- Nb2Pd3S8 (Pbam): r²SCAN bandgap pressure coefficient α_P -67.6 meV/GPa, calculated derivative of the band gap with respect to ln V 1.59 eV, calculated rate of change of the minimum vertical gap with the natural logarithm of volume 1.40 eV, bulk modulus (K) 23.5 GPa
- CoMn2O6 (C2/m): r2SCAN+U+rVV10 bandgap pressure coefficient α_P -68.9 meV/GPa, calculated derivative of the band gap with respect to ln V 2.90 eV, calculated rate of change of the minimum vertical gap with the natural logarithm of volume 1.93 eV, log-log slope of magnetic moment versus volume 0.15, bulk modulus (K) 42.0 GPa
- HfBaOS2 (P4/mmm, #123): r²SCAN bandgap pressure coefficient α_P -18.4 meV/GPa, calculated derivative of the band gap with respect to ln V 1.80 eV, calculated rate of change of the minimum vertical gap with the natural logarithm of volume 2.51 eV, bulk modulus (K) 97.7 GPa
- orthorhombic V2O5 (Pmmn, #59): r2SCAN+rVV10 bandgap pressure coefficient α_P -91.4 meV/GPa, calculated derivative of the band gap with respect to ln V 4.40 eV, calculated rate of change of the minimum vertical gap with the natural logarithm of volume 2.40 eV, bulk modulus (K) 48.1 GPa; vs measured: bulk modulus = 50 GPa
- C5H15Cl2NPW (P-1, #2): r2SCAN+rVV10 bandgap pressure coefficient α_P -2.8 meV/GPa, calculated derivative of the band gap with respect to ln V 0.03 eV, calculated rate of change of the minimum vertical gap with the natural logarithm of volume -0.11 eV, bulk modulus (K) 11.5 GPa
- C28H22Cl4N2Pt (P-1): r2SCAN+rVV10 bandgap pressure coefficient α_P 4.0 meV/GPa, calculated derivative of the band gap with respect to ln V -0.04 eV, calculated rate of change of the minimum vertical gap with the natural logarithm of volume -0.04 eV, bulk modulus (K) 10.1 GPa
- MgB12 (Fm-3m): r²SCAN bandgap pressure coefficient α_P -5.7 meV/GPa, calculated derivative of the band gap with respect to ln V 1.19 eV, calculated rate of change of the minimum vertical gap with the natural logarithm of volume -0.12 eV, bulk modulus (K) 209 GPa
- AlMnCoO4 (P4122, #91): r2SCAN+U bandgap pressure coefficient α_P 0.4 meV/GPa, calculated derivative of the band gap with respect to ln V -0.08 eV, calculated rate of change of the minimum vertical gap with the natural logarithm of volume 0.11 eV, log-log slope of magnetic moment versus volume 0.73, bulk modulus (K) 199 GPa
- C6H10INO2 (P-1, #2): r2SCAN+rVV10 bandgap pressure coefficient α_P -16.3 meV/GPa, calculated derivative of the band gap with respect to ln V 0.19 eV, calculated rate of change of the minimum vertical gap with the natural logarithm of volume 0.21 eV, bulk modulus (K) 11.6 GPa
- Pb2O3 (Pmn21): r²SCAN bandgap pressure coefficient α_P 14.0 meV/GPa, calculated derivative of the band gap with respect to ln V -1.53 eV, calculated rate of change of the minimum vertical gap with the natural logarithm of volume -2.35 eV, bulk modulus (K) 109 GPa
- ZnVF5 (C2/c): r2SCAN+U bandgap pressure coefficient α_P -6.6 meV/GPa, calculated derivative of the band gap with respect to ln V 0.59 eV, calculated rate of change of the minimum vertical gap with the natural logarithm of volume 0.50 eV, log-log slope of magnetic moment versus volume 0.08, bulk modulus (K) 89.0 GPa
- C8H20N6O4S2 (P-1, #2): r2SCAN+rVV10 bandgap pressure coefficient α_P -40.9 meV/GPa, calculated derivative of the band gap with respect to ln V 0.68 eV, calculated rate of change of the minimum vertical gap with the natural logarithm of volume 0.93 eV, bulk modulus (K) 16.7 GPa
- RbAlN4H8 (P4/n, #85): r2SCAN+rVV10 bandgap pressure coefficient α_P 224 meV/GPa, calculated derivative of the band gap with respect to ln V -4.26 eV, calculated rate of change of the minimum vertical gap with the natural logarithm of volume -4.27 eV, bulk modulus (K) 19.0 GPa
- LiNbRhIn (F-43m): r²SCAN bandgap pressure coefficient α_P 0.3 meV/GPa, calculated derivative of the band gap with respect to ln V -0.04 eV, calculated rate of change of the minimum vertical gap with the natural logarithm of volume -0.66 eV, bulk modulus (K) 149 GPa
- CdYbRb2As2 (P-4m2, #115): r2SCAN+rVV10 bandgap pressure coefficient α_P 30.3 meV/GPa, calculated derivative of the band gap with respect to ln V -0.84 eV, calculated rate of change of the minimum vertical gap with the natural logarithm of volume -0.96 eV, bulk modulus (K) 27.8 GPa
- ZrLu2O5 (Cmcm, #63): r²SCAN bandgap pressure coefficient α_P 5.0 meV/GPa, calculated derivative of the band gap with respect to ln V -0.80 eV, calculated rate of change of the minimum vertical gap with the natural logarithm of volume -1.00 eV, bulk modulus (K) 159 GPa
- NiPSe3 (C2/m): r2SCAN+rVV10 bandgap pressure coefficient α_P -44.2 meV/GPa, calculated derivative of the band gap with respect to ln V 1.23 eV, calculated rate of change of the minimum vertical gap with the natural logarithm of volume 1.58 eV, log-log slope of magnetic moment versus volume 0.17, bulk modulus (K) 27.8 GPa
- Sr3Al2P4 (Pnnm): r2SCAN+rVV10 bandgap pressure coefficient α_P -15.0 meV/GPa, calculated derivative of the band gap with respect to ln V 0.76 eV, calculated rate of change of the minimum vertical gap with the natural logarithm of volume 0.74 eV, bulk modulus (K) 50.5 GPa
- SnSrO3 (C2/c, #15): r²SCAN bandgap pressure coefficient α_P 46.7 meV/GPa, calculated derivative of the band gap with respect to ln V -5.18 eV, calculated rate of change of the minimum vertical gap with the natural logarithm of volume -5.39 eV, bulk modulus (K) 111 GPa
- PdBaF5 (P-1, #2): r²SCAN bandgap pressure coefficient α_P -29.4 meV/GPa, calculated derivative of the band gap with respect to ln V 1.27 eV, calculated rate of change of the minimum vertical gap with the natural logarithm of volume 0.66 eV, bulk modulus (K) 43.3 GPa
- CaGeB2O6 (R-3, #148): r²SCAN bandgap pressure coefficient α_P 37.7 meV/GPa, calculated derivative of the band gap with respect to ln V -5.04 eV, calculated rate of change of the minimum vertical gap with the natural logarithm of volume -8.35 eV, bulk modulus (K) 134 GPa
- GeV2O4F2 (Pnma, #62): r2SCAN+U bandgap pressure coefficient α_P -9.8 meV/GPa, calculated derivative of the band gap with respect to ln V 1.14 eV, calculated rate of change of the minimum vertical gap with the natural logarithm of volume 1.14 eV, log-log slope of magnetic moment versus volume 0.12, bulk modulus (K) 116 GPa
- TiZr3Pb4O12 (I4mm, #107): r²SCAN bandgap pressure coefficient α_P 4.0 meV/GPa, calculated derivative of the band gap with respect to ln V -0.45 eV, bulk modulus (K) 113 GPa
- RbSb2F7 (P21/c, #14): r2SCAN+rVV10 bandgap pressure coefficient α_P -14.1 meV/GPa, calculated derivative of the band gap with respect to ln V 0.32 eV, calculated rate of change of the minimum vertical gap with the natural logarithm of volume 0.32 eV, bulk modulus (K) 22.5 GPa
- Cu4Ge3SiO12 (Pmm2, #25): r2SCAN+rVV10 bandgap pressure coefficient α_P -29.1 meV/GPa, calculated derivative of the band gap with respect to ln V 1.37 eV, log-log slope of magnetic moment versus volume -0.01, bulk modulus (K) 47.1 GPa
- LiEuS2O8 (P-4n2, #118): r²SCAN bandgap pressure coefficient α_P 4.5 meV/GPa, calculated derivative of the band gap with respect to ln V -0.15 eV, calculated rate of change of the minimum vertical gap with the natural logarithm of volume -0.48 eV, log-log slope of magnetic moment versus volume 0.23, bulk modulus (K) 33.9 GPa
- C5H4BrNO (Pna21, #33): r2SCAN+rVV10 bandgap pressure coefficient α_P -92.6 meV/GPa, calculated derivative of the band gap with respect to ln V 1.12 eV, calculated rate of change of the minimum vertical gap with the natural logarithm of volume 0.67 eV, bulk modulus (K) 12.1 GPa
- ReK2F6 (P-3m1, #164): r²SCAN bandgap pressure coefficient α_P -17.1 meV/GPa, calculated derivative of the band gap with respect to ln V 0.57 eV, calculated rate of change of the minimum vertical gap with the natural logarithm of volume 0.46 eV, log-log slope of magnetic moment versus volume 0.01, bulk modulus (K) 33.3 GPa
- BaRh2P4O14 (P-1, #2): r²SCAN bandgap pressure coefficient α_P 41.7 meV/GPa, calculated derivative of the band gap with respect to ln V -2.59 eV, calculated rate of change of the minimum vertical gap with the natural logarithm of volume -2.89 eV, bulk modulus (K) 62.1 GPa
- MgAg2F4 (I4/mmm, #139): r²SCAN bandgap pressure coefficient α_P -4.0 meV/GPa, calculated derivative of the band gap with respect to ln V 0.32 eV, calculated rate of change of the minimum vertical gap with the natural logarithm of volume -0.11 eV, bulk modulus (K) 80.4 GPa
- Cs2Cu3SnF12 (R-3m): r²SCAN bandgap pressure coefficient α_P -7.5 meV/GPa, calculated derivative of the band gap with respect to ln V 0.29 eV, calculated rate of change of the minimum vertical gap with the natural logarithm of volume 0.22 eV, log-log slope of magnetic moment versus volume -0.04, bulk modulus (K) 38.7 GPa
- AgSe2O5 (C2/c, #15): r2SCAN+rVV10 bandgap pressure coefficient α_P -10.8 meV/GPa, calculated derivative of the band gap with respect to ln V 0.29 eV, calculated rate of change of the minimum vertical gap with the natural logarithm of volume 0.29 eV, log-log slope of magnetic moment versus volume -0.41, bulk modulus (K) 27.0 GPa